First-principles data

DFT (PBEsol) predicts that LiRuPb₂ (space group Fm-3m, cubic) has a density of states within about 0.2 eV of the Fermi level of 0.508 states/eV per atom, a mean Fermi velocity of 5.059 10⁵ m/s, a Drude plasma energy (mean over directions) of 4.714 eV, a resistivity times mean free path, ρλ (mean over directions) of 13.94 10⁻¹⁶ Ω m², a shear modulus (Hill average) of 17.55 GPa and a Young's modulus (Hill average) of 49.45 GPa.
vdW-DF-C09 predicts that B2 IrAl (remark: doubtful) has a density of states within about 0.2 eV of the Fermi level of 0.283 states/eV per atom.
DFT (PBEsol) gives hcp Cu (-2.4% biaxial strain in the (11-20) plane) a density of states within about 0.2 eV of the Fermi level of 0.314 states/eV per atom, a mean Fermi velocity of 9.716 10⁵ m/s and a mean in-plane stress, positive in tension of -5.960 GPa.
optB88-vdW predicts that Co₂Cu₂AlGaAs₂ (space group Pm, monoclinic) has a density of states within about 0.2 eV of the Fermi level of 0.409 states/eV per atom.
WC predicts that Nb₂Ru₄CuAl₃ (space group Amm2, orthorhombic) has a density of states within about 0.2 eV of the Fermi level of 0.542 states/eV per atom.
DFT (PBEsol) predicts that TlAuS₂ (space group P6₃/mmc, hexagonal) has a density of states within about 0.2 eV of the Fermi level of 0.679 states/eV per atom.
PBE+D3(BJ) predicts that TaWS₄ (space group P-6m2, hexagonal) (-1% biaxial strain in the (0001) plane) has a density of states within about 0.2 eV of the Fermi level of 0.382 states/eV per atom.
DFT (PBE) predicts that rhombohedral Sb (space group R-3m) (-2% biaxial strain in the (10-10) plane) (remark: doubtful) has a density of states within about 0.2 eV of the Fermi level of 0.073 states/eV per atom.
DFT (PBEsol) predicts that BeCdNF (space group P3m1) (at 5 GPa) has a density of states within about 0.2 eV of the Fermi level of 0.207 states/eV per atom.
revPBE predicts that Co₂AgPd (space group P2/m, monoclinic) has a density of states within about 0.2 eV of the Fermi level of 1.116 states/eV per atom, a mean Fermi velocity of 2.930 10⁵ m/s, a spin polarisation near the Fermi level of -73.07 % and a largest spin moment on one atom of 1.875 μB.
DFT (r2SCAN) predicts that a two-dimensional crystal of SrHfSe₆ has a density of states within about 0.2 eV of the Fermi level of 0.293 states/eV per atom.
DFT (PBEsol) gives La₂CoTiO₆ (space group P4/mmm, tetragonal) a density of states within about 0.2 eV of the Fermi level of 0.165 states/eV per atom and a spin polarisation near the Fermi level of -2.00 %.
DFT (r2SCAN) gives Si₇C (space group P3m1, trigonal) (on the lattice of Ge7C) a density of states within about 0.2 eV of the Fermi level of 0.054 states/eV per atom.
r²SCAN+rVV10 predicts that cubic perovskite BaMoO3 (space group Pm-3m) has a density of states within about 0.2 eV of the Fermi level of 0.374 states/eV per atom.
DFT (r2SCAN) gives WTaS₃Se (space group P3m1, trigonal) a density of states within about 0.2 eV of the Fermi level of 0.390 states/eV per atom.
DFT (PBEsol) gives ScBi₂TiO₆ (space group R3, rhombohedral) a density of states within about 0.2 eV of the Fermi level of 0.239 states/eV per atom.
BLYP gives CaZrP2 (space group R-3m) a density of states within about 0.2 eV of the Fermi level of 0.137 states/eV per atom, a shear modulus (Hill average) of 51.18 GPa, a Young's modulus (Hill average) of 125.0 GPa, an elastic constant C11 of 143.8 GPa, an elastic constant C12 of 37.66 GPa and an elastic constant C13 of 44.61 GPa.
r²SCAN+rVV10 gives AuCu₂In (space group F-43m, cubic) a density of states within about 0.2 eV of the Fermi level of 0.260 states/eV per atom and a mean Fermi velocity of 13.22 10⁵ m/s.
SCAN predicts that Pd₂IrPtGe₄ (space group Pm, monoclinic) has a density of states within about 0.2 eV of the Fermi level of 0.279 states/eV per atom.
DFT (PBEsol) predicts that Zr₂Ti₃N₅ (space group R-3m, rhombohedral) (at 4.5 GPa) has a density of states within about 0.2 eV of the Fermi level of 0.383 states/eV per atom.
optB88-vdW predicts that C15 ZrZn₂ (space group Fd-3m, cubic) (-1% uniaxial strain along [001]) has a density of states within about 0.2 eV of the Fermi level of 1.238 states/eV per atom, an energy relative to the unstrained cell of 0.876 meV/atom and a uniaxial stress, positive in tension of -1.861 GPa.
WC predicts that Sn₃As₂ (space group Pn-3m, cubic) (at 0.5 GPa) (remark: doubtful: the k-mesh, or the interpolation on it, may be too coarse) has a density of states within about 0.2 eV of the Fermi level of 0.273 states/eV per atom.
DFT (r2SCAN) gives CaRe₂PAs (space group P3m1, trigonal) (at 4 GPa) a density of states within about 0.2 eV of the Fermi level of 0.442 states/eV per atom.
DFT (PBEsol) predicts that Li₃Pt (space group Fm-3m, cubic) has a density of states within about 0.2 eV of the Fermi level of 0.302 states/eV per atom and a mean Fermi velocity of 6.667 10⁵ m/s.